DFT results

HISS run on substitutional carbon defect (C_Si) near the SiO2-on-SiC interface (4H polytype, (1-100) plane), 1.1 Å into the 4H-SiC from interface 1, at a site bonded to 3 C + 1 O (remark: one site in one model; a metastable level in HSE06; the same calculation in HSE06 missed its lab check) finished: Et − Ev (+1/0), 4H-SiC = 0.17 eV